First-principles data

At the r2SCAN level, the (-201) twin boundary in monoclinic ZrO2 shows a nearest-neighbour O–O distance of 2.47 angstrom, a shortest oxygen-zirconium distance of 2.02 angstrom and a nearest-neighbour Zr–Zr distance of 3.21 angstrom.